Simulation summary

MgFeGaO4 (P4122), (110) surface | DFT (r2SCAN) | surface energy σ 1.45 J/m^2
CaRh2Si (Pnma), (101) surface | DFT (r2SCAN) | surface energy σ 1.24 J/m^2
P2O5 (Fdd2, no. 43) | hybrid DFT (HSE06) | calculated Eg (direct) 7.67 eV
Sn2CuCoSc2 (P-4m2, no. 115) | DFT (r2SCAN) | largest local moment 1.58 μ_B | μ0M 0.00 T | Fermi-level spin polarization magnitude 0.00 % | ferromagnetic stabilization energy relative to the lowest competing magnetic order -21 meV per magnetic atom
ZrMo7 (P4/mmm), (210) surface | DFT (r2SCAN) | surface energy σ 3.07 J/m^2
CuLiF2 (R-3m, no. 166) | Boltzmann equation in r²SCAN | mean fractional phonon linewidth at room temperature from r²SCAN Boltzmann transport calculations 9.73 %
Ga3O7P (R3m, no. 160), (31-42)-oriented surface | r²SCAN+rVV10 (remark: may be polar) | surface energy σ 1.74 J/m^2
ordered Cu3Ta0.5Nb0.5S4 (P-4m2, no. 115) | hybrid DFT (HSE06) | density ρ 4.37 g/cm³ | energy relative to the most stable decomposition products 0 meV/atom
CrVP4O14 (P1, no. 1) | Boltzmann equation in r²SCAN+U (remark: without scattering by spins) | ratio of κph along the most conductive direction to that along the least conductive (600 K, Boltzmann equation, r²SCAN+U) 1.56 | lattice thermal conductivity along the least conductive direction at 600 K (BTE, r2SCAN+U) 1.75 W/(m·K) | r2SCAN+U direction-averaged lattice thermal conductivity κL at 600 K 2.14 W/(m·K)
In2Mg3S6 (C2/m, no. 12) | DFT (PBEsol) | magnetization M 0.00 Bohr magnetons per atom
Gd3CuO6 (P-1), temperature: 300 | r²SCAN+U | Γ_4ph/Γ_total of heat-carrying phonons at room temperature (r2SCAN+U, BTE) 15.0 % | thermal-conductivity-weighted median phonon mean free path Λ50 at room temperature (Boltzmann transport, r2SCAN with Hubbard U) 18.5 nm
Zr4CuGa (I422) | DFT (r2SCAN) | formation enthalpy -0.31 eV per atom
ZnBaAsF (P4/nmm, no. 129), start: r²SCAN | G0W0 from r²SCAN | minimum over k of Ec(k) − Ev(k) in r2SCAN-based G0W0 1.31 eV | direct QP gap minus fundamental QP gap (G_0W_0 from r2SCAN) 0.00 eV
ordered TiSb0.5P0.5 (P63/mmc, no. 194) | DFT (r2SCAN) | intermediate-to-maximum principal plasma frequency ratio 1 | α_sol (flat surface) 48 % | visible light transmittance of a film 10 nm thick 31 % | negative of the ratio of the real to the imaginary part of the permittivity at 633 nm 0.00 | reflectance (633 nm) 46 % | reflectivity difference ΔR between polarisations at λ = 633 nm 10 points
ordered K0.8Li0.2NbO3 (Pm, no. 6), (10-3)-oriented surface | DFT (r2SCAN) (remark: may be polar) | surface energy σ 0.89 J/m^2
ZnBa2Sb2 (Ibam, no. 72) | r²SCAN's bands fitted to HSE06's (with spin-orbit coupling) | Eg used (HSE06+SOC) 0.60 eV